compound; symmetry; method; bulk modulus [GPa]; observed
O8 Si2 Sn1 Ti1; Pm; SevenNet-0 (machine-learned potential); 239; -
Al2 Li2 S1 Se3; Pm; PBE; 32; -
alpha-CsCl; Pm-3m; r2SCAN; 18; bulk modulus = 18.2 GPa (isothermal, zero pressure)
As4 Ni1 Pt1; P21/c; PET-OMat-S (machine-learned potential); 125; -
Cl1 O4 P1 Sb4; C2/m; MACE-MPA-0 (machine-learned potential); 29; -
Fe2CoNi2; I4mm; MEAM (force field); 189; -
Ge7 Si3 Sn2; P3m1; GFN1-xTB (tight binding); 68; -
Co2Cu; P-3m1; PBEsol; 207; -
galena (PbS); Fm-3m; rVV10+SOC; 54; bulk modulus = 58.6 GPa (galena, 298 K, adiabatic, from single-crystal constants)
B1 O1 P1 S3; P1; MACE-MPA-0 (machine-learned potential); 41; -
Co2 Ge2 Ni1; P3m1; PET-OMat-S (machine-learned potential); 166; -
Ge2 Mn6 Si3 Sn1 Y1; P-6m2; MACE-MPA-0 (machine-learned potential); 115; -
K5Cl3Br2; Immm; PBEsol; 18; -
In6SbAs2P3; P31m; SevenNet-0 (machine-learned potential); 45; -
Co1 Fe2 Rh1; P4/mmm; PBEsol; 223; -
Nb; Im-3m; PBE; 171; bulk modulus = 169 GPa (bcc)
ordered GaP0.5As0.5; Pmn21; PET-OMAD-S (machine-learned potential); 70; -
Ir1 Pt1 Si2; P21/m; SevenNet-l3i5 (machine-learned potential); 178; -
Ta4NbMoC6; Cm; PET-MAD-S 1.6 (machine-learned potential); 257; -
Lu3 Ni4 Sb4 Y1; P-43m; PET-OMat-S (machine-learned potential); 91; -
As1 B2 In2 P3; Pm; MACE-MPA-0+D3(BJ) (machine-learned potential); 77; -
Bi1 Sb3 Se4 Te2; Pm; SevenNet-l3i5+D3(BJ) (machine-learned potential); 37; -
Co1 Fe2 Ni1; Pmmm; PBEsol; 188; -
RuCoSi2; P21; PET-OMat-S (machine-learned potential); 203; -